Ca₄TiGe₃O₁₂ (space group No. 148) by r²SCAN -> formation energy -2.7 eV/atom
Ag2Au3Sc5O10 (space group C2/m) by r²SCAN -> formation energy -2.5 eV/atom
Co₂NiGe₇ (space group No. 139) by r²SCAN -> formation energy 0.1 eV/atom
CsNb₃O₇ (space group No. 62) by r²SCAN -> formation energy -2.7 eV/atom
NaSr₂LuHfO₆ (space group No. 9) by r²SCAN -> formation energy -3.2 eV/atom
HfZrTiN₃ (space group No. 151) by r²SCAN -> formation energy -1.9 eV/atom
MgB₄ (space group No. 62) by r2SCAN+rVV10 -> formation energy -0.2 eV/atom [experiment: formation enthalpy -25.1 kcal/mol, or -0.218 eV/atom (298 K, high-temperature equilibrium)]
MnC2O4·2H2O (space group C2/c) by r2SCAN+U+rVV10 -> formation energy -1.3 eV/atom